Simulation summary

- CoAg2Al3 (P3m1), -1% uniaxial strain along [1-100]: EAM (force field) (remark: doubtful: it relaxed to a cell whose proportions differ from the given one's by over 8%) energy relative to the unstrained cell 0.590 meV/atom, uniaxial stress, positive in tension -1.200 GPa
- ScSi2NbO8 (I-4m2, #119), ε_biax = -2.4% in the (110) plane: MACE-MPA-0 (machine-learned potential) energy relative to the unstrained cell 12.65 meV/atom, mean in-plane stress, positive in tension -7.841 GPa
- Ca3PbF8 (Cmmm), +3% biaxial strain in the (001) plane: GLLB-SC theoretical band gap 7.9 eV
- Hg3Zn5Se8 (Pm), +1% biaxial strain in the (001) plane: Stillinger-Weber (force field) energy relative to the unstrained cell 1.748 meV/atom, mean in-plane stress, positive in tension 1.133 GPa
- In2ScAlN4 (P3m1): HSEsol theoretical smallest direct gap 1.815 eV
- BaPd2P2 (P4/mmm, #123): CHGNet 0.3.0 (machine-learned potential) volume 22 Å³ per atom
- Ga8As7P (P3m1), -1.6% biaxial strain in the (0001) plane: PBEsol energy relative to the unstrained cell 6.274 meV/atom, mean in-plane stress, positive in tension -2.895 GPa
- ScTaFe4 (P63mc): PBEsol net magnetic moment 1.0 μB per atom
- ZrCr4N5 (I4/mmm, #139): PET-OMat-S (machine-learned potential) lowest optical phonon at the zone centre (negative if imaginary) -139.3 cm⁻¹
- Al3As2Sb (P3m1, #156): RPBE (remark: without LO-TO splitting) highest zone-center phonon frequency 354 cm⁻¹
- dicobalt germanide (P63/mmc, #194), at 6 GPa: PBEsol volume 11 Å³ per atom
- KSr2AsI2 (P-6m2, #187): PBE+D3(BJ) formation energy -1.7 eV per atom
- VFeNi6 (Fm-3m, #225): PBEsol volume 11 Å³ per atom
- AlMn (Pm-3m, #221): LDA volume 12 Å³ per atom
- BaHfSi3O9 (P-6c2, #188), ε_biax = -0.8% in the (0001) plane: mBJ mean electron effective mass 2.67 electron masses
- ordered Ga0.75Al0.25P (Pmm2, #25), [001] axis strained uniaxially by -3%: GW (G0W0@PBEsol) theoretical smallest direct gap 1.869 eV
- Ga2Al3Sb2As3 (Cm): PBEsol density 4.552 g/cm³, mean distance to the nearest neighbour 2.494 Å, lattice constant a 13.75 Å, lattice constant b 4.149 Å, lattice constant c 10.13 Å, β of the conventional cell 119.6 °
- ordered Ba0.5Sr0.5TiO3 (I4mm, #107): PBEsol volume 12 Å³ per atom
- Ti3Co3Ge2Si (P-62m), -1.5% biaxial strain in the (0001) plane: PBEsol density of states within about 0.2 eV of the Fermi level 0.734 states/eV per atom, largest spin moment on one atom 0.000 μB, energy relative to the unstrained cell 4.945 meV/atom, mean in-plane stress, positive in tension -4.438 GPa
- NbS2Cl2 (C2/m): LDA (remark: doubtful) mean electron effective mass 0.75 electron masses
- rubidium telluride (P63/mmc, #194), at 1.5 GPa: revPBE+D3(BJ) hole mass (harmonic mean over directions) 0.479 m_e
- CoPdFe (P-3m1, #164): MACE-MPA-0 (machine-learned potential) bulk modulus 164 GPa
- ZrSnGe4Si2O16 (Cm), -2.4% uniaxial strain along [001]: HSE06@PBE theoretical smallest direct gap 4.137 eV
- Rb2PtCl4 (P4/mmm), +1% uniaxial strain along [110]: PBE volume 32 Å³ per atom